Calculated properties

Crystal  System  Functional  Force pulling the SiH3 back (at 195.81 fs) [eV/Å]  Force pulling the SiH3 back (at 241.3 fs) [eV/Å]  Force pulling the SiH3 back (at 280.9 fs) [eV/Å]
Si(100)(2×1) with H–Si–Si–H dimers after taking up 5.1 × 10¹⁴ HCl/cm²  recoil ejection of SiH3 from the surface, single trajectory, recoil energy 4.047 eV, whole SiH₃ group kicked along the outward surface normal, 1 Si–Si bond to the surface, group's Si atom 2.39 Å below the topmost atom, 1.18 nm² cell, 0 K  r2SCAN molecular dynamics  -0.05  -0.09  -0.01